Calculated properties

Task: estimate the one-shot HSE06 on r2SCAN+rVV10 orbitals and geometries result for an m-HfO2 (001) slab in vacuum (P21/c, 6 cation layers) (2×1 cell, bare, doped with 2 Dy for Hf and 1 O vacancy per 53 Å² cell, dopants in the outermost cation layer) (remark: not checked against measurements).
Answer: ΔE_sol per Dy, C-type Dy2O3 → m-HfO2 -0.140 eV per Dy

Task: estimate the result of a mean-field microkinetic model on r2SCAN+rVV10//rev-vdW-DF2 (worse than guessing on published processes) for thermal ALD of ScSi on Sc/Si-terminated ScSi(010) (axes c < a < b) from Sc(Me-amd)Cp2, then SiH3N(CH3)2 (doses: 10 Pa for 2 s then 100 Pa for 10 s, with 5 s purges, Me-amd: N,N'-dimethylacetamidinate) (remark: this model missed its lab check; the model has no silicide that is richer in Si; the precursor already loosens a ligand as it lands; the model has no sink for the precursor's carbon, so any that stays limits growth; no growth of ScSi, with solid SiC favoured; that may be false, as this functional puts deposition too far uphill).
Answer: net number of Sc atoms deposited per unit area per cycle at 100 °C 0.00 atoms/nm², net number of Sc atoms deposited per unit area per cycle at 300 °C 0.00 atoms/nm² and net number of Sc atoms deposited per unit area per cycle at 400 °C 0.00 atoms/nm²